First-principles data

Calculations on an O atom (bonded to 1 In and 2 Ga; 2.92 Å from the defect) at an O vacancy holding two H (charge 0; as two H on metals; the missing O was bonded to 2 In and 2 Zn; nearest metals Zn at 1.8 Å, Zn at 2.0 Å, In at 2.2 Å, Ga at 3.4 Å and Ga at 3.5 Å) in amorphous InGaZnO₄ cooled from the melt at 270 K/ps with r²SCAN (remark: such values missed their lab check; a learned potential made the glass; includes a lasting rearrangement of the glass) yield a C_Q (e²qQ/h) of ¹⁷O of 4.65 MHz and a quadrupole asymmetry parameter η of 0.29.